Compound	Space group	Case	Functional	Remark	Result
SnPt2O6	#12	nanosheet, 1-layer slab	DFT (PBEsol)	-	electron affinity 5.05 eV
Ca3Mg4Ge4	#12	Al_Ge defect (6-fold site), 1 out of 12	DFT (r2SCAN)	-	density of states within about 0.4 eV of the Fermi level 0.182 states/eV per atom
LuBiO3	#62	Sb_Bi defect, dopant: Sb, 25%	HSE12	-	calculated widest gap near the Fermi level 4.239 eV; calculated gap between filled and empty levels 4.239 eV
scheelite-type strontium molybdate	-	Al_Mo defect, 1 out of 4	hybrid DFT (HSE06)	-	calculated widest gap near the Fermi level 2.146 eV; calculated gap between filled and empty levels 1.011 eV; net spin moment of the cell 3 μB; largest spin moment on one atom 0.597 μB
BeZn3S4	#121	-	PET-OMat-S (machine-learned potential)	-	volume 18.6 Å³/atom
CaAg2GeSi	#107	Ge_Si× defect, calculated in a cell of 25 atoms	DFT (r2SCAN)	-	mean outward shift of the defect site's first shell of neighbours 0.059 Å; largest shift of a host atom 0.061 Å
TaNb7N4	P3m1	B substituting for N (site 2 of 4), 1 in 16	hybrid DFT (HSE06)	doubtful	substitution energy 0.70 eV
Co3ZnC	R-3m	Mg substituting for Zn, 1 in 7	DFT (PBEsol)	-	substitution energy -0.22 eV